| Compound | Symmetry | Case | Method | Density of states within about 0.4 eV of the Fermi level [states/eV per atom] |
|---|---|---|---|---|
| W3B2 | P4/mbm | neutral B vacancy, 30-atom cell | r²SCAN+SOC | 0.417 |